First-principles data

crystal, space group, case, method, net spin within the atom's Voronoi cell [electrons]
monoclinic HfO2, P21/c, "La on Hf's site next to Nb on Hf's site, charge +1, spin 1/2, about C1 symmetry, nucleus: Hf with 7 O at 2.02 to 2.22 Å, 2.22 Å from the atom with the most spin", PBEsol on HSE06 geometries, -0.003